With PBEsol on rescaled r²SCAN geometries, we obtain for N in an interstitial position in hexagonal titanium diboride [No. 191] (in equilibrium with N2 at 1 bar, compound phases excluded) (remark: not checked against measurements) a log10 of the nitrogen solubility (atoms per host atom) at 100 °C of -63.6, a log10 of the nitrogen solubility (atoms per host atom) at 400 °C of -37.3 and a log10 of the nitrogen solubility (atoms per host atom) at 800 °C of -24.9. Calculations on N in an interstitial position in tetragonal tungsten disilicide [No. 139] (in equilibrium with N2 at 1 bar, compound phases excluded) with r²SCAN+rVV10 on rescaled r²SCAN geometries (remark: not checked against measurements) yield a log10 of the nitrogen solubility (atoms per host atom) at 100 °C of -46.9, a log10 of the nitrogen solubility (atoms per host atom) at 400 °C of -28.0 and a log10 of the nitrogen solubility (atoms per host atom) at 800 °C of -19.2.